First-principles data

r²SCAN+rVV10 run on lone molybdenum adatom on a pseudomorphic Ir monolayer film on Cu(111) (remark: this method missed its lab check on metal adatoms; the added element's arrangement is assumed) finished: adatom adsorption energy, E_ads = E(slab+atom) − E(slab) − E(atom) = -4.970 eV